Computed values

We ran r²SCAN on H16 Mg6 V1 (space group #225) and found that its absolute value of the nuclear quadrupole coupling constant of vanadium is 0.086 MHz and its maximum vanadium nuclear quadrupole resonance (NQR) frequency is 0.018 MHz.